- oxidation of Si(GeH3)3-H (a cluster analogue of SiGe) at its Si-H bond by ethaneperoxoic acid in aqueous media, one-step oxidation pathway at c_etchant = 1 M, model with 3 additional explicit H₂O: PBE0-D3(BJ)/SMD//B3LYP-D4 (remark: this method missed its lab check; the change with temperature is unreliable; B3LYP-D4 and ωB97M-V disagree, so the saddle may be misplaced) log10 of the per-bond transition state theory rate in s⁻¹ at 80 °C in 1 M etchant -4.5
- NiAl intermetallic [Pm-3m, no. 221], freestanding 3 nm (100) film, 21 atomic layers, symmetric Al termination: r2SCAN meta-GGA (remark: this method missed its lab check on elements' work functions) work function Φ 3.91 eV
- InGaZnO4 (amorphous, low density, 5.53 g/cm³), O atom (bonded to 1 In, 1 Ga and 1 Zn at 1.88 to 2.05 Å), defect-free, melt-quenched sample 7: r2SCAN with semicore states (remark: such values missed their lab check; a learned potential made the glass; the sign means little, as η is near 1) C_Q(¹⁷O) -4.68 MHz
- reaction NH* + O* → OH* + N* on Ir(211): optB88-vdW//rev-vdW-DF2 (remark: not checked against measurements) ΔE of reaction with adsorbates at infinite separation 0.15 eV
- the reaction Co(CO)4(g) + 2 SiH3N(CH3)2(g) → CoSi2(s) + 2 HN(CH3)2(g) + 4 CO(g) + 2 H2(g): optB88-vdW//rev-vdW-DF2 (remark: this method missed its lab check, putting depositions too far uphill) ΔE_elec of reaction 1.44 eV, Gibbs free energy change at 200 °C for gaseous reactants and products each at 1 bar -1.56 eV, Gibbs free energy change at 300 °C for gaseous reactants and products each at 1 bar -2.16 eV, Gibbs free energy change at 400 °C for gaseous reactants and products each at 1 bar -2.75 eV
- the gas-phase dissociative ionization e⁻ + ScCl2(OiPr) → ScCl(OiPr) + Cl⁺ + 2 e⁻: PBE0-D3(BJ)//ωB97X-D3(BJ) (remark: not checked against measurements) thermochemical threshold at 0 K 18.17 eV
- P4mm BaTiO3(001) slab between two RuO2-terminated SrRuO3(001) electrodes held at the same potential, 17 cation planes thick, ending in BaO, cubic perovskite SrRuO3 strained to fit the film, abrupt single-domain model, with Ca in place of all the outermost cations at its top interface, at the top electrode: LDA on r2SCAN+rVV10 geometries (remark: the same calculation in r2SCAN+rVV10 missed its lab check; sensitive to spin; a band edge may be pinned at the Fermi level; a band edge is near the Fermi level in r2SCAN+rVV10, so carriers may spill into the film; includes any change in the interface's bonding) change in electron Schottky barrier height on polarization reversal (P away from minus toward the electrode) 0.64 eV
- free-standing fluorite (Fm-3m) CeO2(100) slab with 6 cation layers, with 1 adsorbed H2O per face in a 29 Å² surface unit cell: HSE06 on r2SCAN+rVV10 geometries (remark: the same calculation in r2SCAN+rVV10 missed its lab check) surface energy σ (mean of both faces, relative to the crystal and free H2O at 0 K) 0.75 J/m2, reaction energy per H2O taken up by the bare film (negative if exothermic) -1.439 eV